Calculated properties

According to PBEsol+DMFT, Ni$_{5}$Ir (space group P4/mmm) has a max. long-lived d moment (PM state) of 0.352 μ_B, a largest instantaneous d-shell magnetic moment of 1.053 μ_B and a ratio of the quasiparticle effective mass to the band mass of 2.118.
At the r2SCAN level, CoPd$_{7}$Pt (space group Imm2) (FM spin arrangement) shows a total magnetic moment per atom of 0.54 μB/atom.
At the RPA@PBEsol level, Co$_{2}$B (space group I4/mcm) (FM spin arrangement) (remark: doubtful: it includes the strain energy of another functional's geometry) shows an enthalpy of formation of -0.13 eV/atom.
At the PBEsol level, Pd8Sn2Bi (space group C2/m) shows a DOS near E$_{F}$ (about ±0.4 eV) of 0.472 states/eV per atom.
At the HISS level, WB (space group I4$_{1}$/amd) (in the unit cell of MnB) shows a DOS near E$_{F}$ (about ±0.2 eV) of 0.217 states/eV per atom.
At the OFR2 level, Hf$_{2}$TaSe$_{6}$ (space group R$\bar{3}$) (biaxially strained by +1.6% in the (0001) plane) shows a DOS near E$_{F}$ (about ±0.2 eV) of 0.471 states/eV per atom.
At the CHGNet 0.3.0 (machine-learned potential) level, Yb$_{3}$InC (space group Pm$\bar{3}$m) (uniaxial [111] strain of -1.5%) shows a strain energy of 0.750 meV atom⁻¹ and a uniaxial stress (tension positive) of -0.604 GPa.
At the MACE-MPA-0 (machine-learned potential) level, ordered In$_{0.75}$Ga$_{0.25}$As (space group R$\bar{3}$m) shows a volume of 22.3 A^3/atom.